DFT results

compound  symmetry  case  method  result
trigonal PtSe10V2Zr2  P3m1  -  rev-vdW-DF2  density of states within about 0.4 eV of the Fermi level 0.474 states/eV per atom; spin polarisation near the Fermi level 58.47 %; largest spin moment on one atom 1.317 μB
hexagonal Cu15Pt  P-6m2  -  DFT (r2SCAN)  density of states within about 0.4 eV of the Fermi level 0.341 states/eV per atom
rhombohedral Co4NiSi9W  R3m  uniaxially strained by -2.4% along [1-100]  DFT-PBEsol  density of states within about 0.4 eV of the Fermi level 0.340 states/eV per atom; energy relative to the unstrained cell 5.644 meV/atom; uniaxial stress, positive in tension -5.693 GPa
TlSe-type GaInSe2  -  initial space group P4/ncc  DFT (LDA)  density of states within about 0.4 eV of the Fermi level 0.152 states/eV per atom
tetragonal ClCuLaNb2O7  P4/mmm  -  DFT-PBEsol  density of states within about 0.4 eV of the Fermi level 0.170 states/eV per atom; spin polarisation near the Fermi level 2.80 %; largest spin moment on one atom 0.279 μB
tetragonal BaCaFeS6Sr  P42/mmc  -  hybrid DFT (HSE06)  density of states within about 0.4 eV of the Fermi level 0.276 states/eV per atom; spin polarisation near the Fermi level -39.81 %; largest spin moment on one atom 2.917 μB
tetragonal Bi2In9Sn  P4/mmm  (001) plane strained biaxially by -0.5%  r²SCAN-L  density of states within about 0.4 eV of the Fermi level 0.503 states/eV per atom
orthorhombic CdCu4O6Pb  Pmm2  -  DFT (r2SCAN)  density of states within about 0.4 eV of the Fermi level 0.306 states/eV per atom
monoclinic As5PSc6  C2/m  -  BEEF-vdW  density of states within about 0.4 eV of the Fermi level 0.145 states/eV per atom
orthorhombic BiInSn  Pnma  (010) plane strained biaxially by +1.5%  AM05  density of states within about 0.4 eV of the Fermi level 0.553 states/eV per atom
hexagonal chromium titanium aluminum carbide (TiCr2AlC2)  P63/mmc  -  DFT-PBEsol  density of states within about 0.4 eV of the Fermi level 0.673 states/eV per atom; spin polarisation near the Fermi level 15.02 %; largest spin moment on one atom 0.644 μB
MnPt5  Amm2  -  DFT-PBEsol  density of states within about 0.4 eV of the Fermi level 1.197 states/eV per atom; largest spin moment on one atom 3.697 μB